Computed values

- ordered In₀.₄Al₀.₆P₀.₈As₀.₂(112̄0) surface (No. 160), d_slab = 8.0 Å: DFT-r2SCAN electron affinity 4.10 eV
- antifluorite Li₂Se(111) surface (No. 225), d_slab = 6.9 Å: DFT-HSE06 electron affinity 1.27 eV
- Al₂CS(112̄0) surface (No. 160), d_slab = 10.4 Å: PBE+D2 electron affinity 3.81 eV
- Cs₂NaFeF₆(110) surface (No. 225), d_slab = 6.1 Å: DFT-PBEsol electron affinity 4.17 eV
- CdCl₂ (No. 166), 2D slab, N = 3 layers: HSE06@PBE electron affinity 3.99 eV
- HT-clinoenstatite MgSiO₃(001) surface, d_slab = 7.4 Å: r2SCAN+rVV10 electron affinity 2.42 eV
- PbSnO₂(110) surface (No. 74), d_slab = 5.9 Å: DFT-PBE electron affinity 3.21 eV
- Sb4Se3Te3 (Pmn21), sheet, 2 layers: DFT (LDA) electron affinity 4.41 eV
- rock salt LiH(110) surface, d_slab = 14.2 Å: DFT-HSE06 electron affinity 0.94 eV
- ZnSnO₃(100) surface (No. 12), d_slab = 18.9 Å: RPBE electron affinity 5.26 eV
- chalcopyrite LiInTe2 (I-42d), (110) surface, 13.8 Å film: revTPSS electron affinity 3.89 eV
- GeTe (Ibam), sheet, 2 layers: DFT-HSE06 (remark: doubtful: the step to a band edge, which was taken from another method's bands, may not hold here) electron affinity 4.48 eV; vs measured: GeTe (R3m): electron affinity = 4.2 eV (2e+20 carriers per cm³, from Al-Al2O3-GeTe junction, tunnelling)
- Hg₂ZnTe₃(010) surface (No. 44), d_slab = 13.7 Å: revPBE+D3(BJ) electron affinity 4.30 eV
- ordered CdSe₀.₅Te₀.₅(112̄0) surface (No. 156), d_slab = 13.3 Å: DFT-PBEsol electron affinity 4.30 eV
- MgZn₂O₃, (010)-cut slab, around 15 Å thick, {110} surface in the parent cubic setting, substitutional Cd on the outermost Zn sites: DFT-HSE06 electron affinity 3.76 eV
- HfZrO4 (P21/m), (010) surface, 3.6 Å film: HSE06@PBE electron affinity 1.84 eV
- α-MoO₃ (No. 62), 2D slab, N = 2 layers: rev-vdW-DF2 electron affinity 6.99 eV; vs measured: MoO3 (Pnma): electron affinity = 6.4 eV
- ordered Ga₀.₅Al₀.₅Sb(112̄0) surface (No. 160), d_slab = 4.3 Å: DFT-PBEsol electron affinity 3.83 eV
- geikielite (MgTiO₃) (No. 148), (112̄0)-oriented surface, d_slab = 7.6 Å: DFT-PBE electron affinity 4.01 eV
- anatase TiO2 (I41/amd), (110) surface, 6.7 Å film: DFT-PBE electron affinity 4.35 eV; vs measured: TiO2 (anatase, I41/amd): electron affinity = 3.9 eV
- ZrAsBr (No. 156), 2D slab, number of layers: 1: PBE+D3(BJ) (remark: doubtful) electron affinity 4.38 eV
- 3R-MoSe2 (R3m), sheet, 1 layer: r2SCAN+rVV10 electron affinity 4.01 eV
- GeSb₂Se₂Te₂ (No. 160), 2D slab, number of layers: 1: TPSS (remark: doubtful) electron affinity 4.07 eV
- Sn2SeS3, neutral S-on-Se antisite in a sheet, 36-atom cell: DFT-HSE06 electron affinity 5.10 eV
- In3PAsSb (Imm2), (100) surface, 6.5 Å film: DFT-r2SCAN electron affinity 4.45 eV
- Sn2AsPCl2 (Pm), sheet, 3 layers: PBEsol+D3(BJ) (remark: doubtful) electron affinity 4.05 eV
- PbSnSTe(112̄0) surface (No. 160), d_slab = 8.6 Å: DFT-PBE electron affinity 3.61 eV
- Li₂ScBiS₄(010) surface (No. 12), d_slab = 9.5 Å: HSEsol electron affinity 3.83 eV
- α-PbO2-type SnO2 (Pbcn), (100) surface, 7.2 Å film: DFT-PBEsol electron affinity 6.69 eV; vs measured: SnO2 (P42/mnm): electron affinity = 4.8 eV
- SbPbAsO6 (P312), (11-20) surface, 7.8 Å film: DFT-PBE electron affinity 4.75 eV
- NaBiS2 (Fdd2), (010) surface, 8.7 Å film: DFT-PBE electron affinity 3.83 eV
- Cu2O (Pn-3m), (111) surface, 9.8 Å film: vdW-DF-C09 electron affinity 4.43 eV; vs measured: Cu2O (cuprite, Pn-3m): electron affinity = 3.3 eV (approximate)